| Crystal | System | Method | Remark | Segregation energy from the ninth to the second atomic layer, negative if favourable [eV] | Segregation energy to the 3rd atomic layer from the 9th, between the dimer rows (negative = energetically favored) [eV] | Segregation energy from the ninth to the third atomic layer (under a dimer row), negative if favourable [eV] | Segregation energy to the 4th atomic layer from the 9th, between the dimer rows (negative = energetically favored) [eV] | Energy of the atom in the fourth layer under a dimer row relative to the ninth layer [eV] | Segregation energy to the 6th atomic layer from the 9th (negative = energetically favored) [eV] |
|---|---|---|---|---|---|---|---|---|---|
| clean Ge(001)-2×1 | neutral Bi atom on Ge's site, 1.28 nm² cell | HSE06-D3(BJ)//r2SCAN+rVV10 | r2SCAN+rVV10 missed its lab check | -0.69 | -0.49 | -0.36 | -0.43 | -0.33 | -0.21 |